NaSbTe2 in P4/mmm by PET-OMat-S (machine-learned potential) -> mean atomic volume 30.7 Å³ per atom
Fe3SnSi in R3m, +2% (0001) biaxial strain, out-of-plane dimension fixed by DFT-PBE -> mean nearest-neighbour distance 2.495 Å, min. Si–1NN distance 2.464 Å, largest Si–ligand distance in the first coordination shell 2.622 Å